| Formula | Space group | System | Method | Result |
|---|---|---|---|---|
| ScY7O12 | No. 15 | - | r²SCAN+rVV10 | crystal density 4.95 g/cm³; ΔE vs. competing phases 14 meV atom⁻¹; energy of cohesion 7.35 eV atom⁻¹ |
| NbSiAs | No. 129 | partner: Cu(001), face: (0 0 1) | DFT-r2SCAN | adhesion work on the Cu(001) surface (r2SCAN meta-GGA) 2.30 J m-2; ratio of work of adhesion to work of cohesion for the interface with Cu(001) (DFT-r2SCAN) 0.66; interfacial energy with Cu(001) (r2SCAN) 0.37 J m-2 |
| CdTb2S4 | No. 227 | - | DFT-r2SCAN | V/N 25.6 Å³/atom |
| Re4Zn3Si5O6N10 | No. 160 | - | DFT-PBEsol | formation energy per atom -1.13 eV atom⁻¹ |